According to DFT-PBE, ordered InP0.2As0.8 in R3m has an energy of formation of -0.23 eV per atom.
At the PW91 level, CoRuV2Ge2 in Pmn21 (remark: doubtful: it includes the strain energy of another functional's geometry) shows an energy of formation of -0.21 eV per atom.
At the DFT-PBEsol level, orthorhombic nickel germanide shows an energy of formation of -0.38 eV per atom.
At the PBE+D3(BJ) level, ordered KMg0.5Zn0.5F3 in Fm-3m (remark: doubtful: it includes the strain energy of another functional's geometry) shows an energy of formation of -2.98 eV per atom.
According to DFT-PBEsol, In2Ga2BAlAs6 in Cm has an energy of formation of -0.14 eV per atom.
According to PET-MAD-S 1.6 (machine-learned potential), ordered Ge1.5SnSi0.5N4 in Pm has an energy of formation of -0.16 eV per atom.
At the DFT-PBE level, Pt2B in P63/mmc shows an energy of formation of -0.17 eV per atom.
At the DFT (LDA) level, MnVSi4 in C2/m (remark: doubtful: it includes the strain energy of another functional's geometry) shows an energy of formation of -0.44 eV per atom.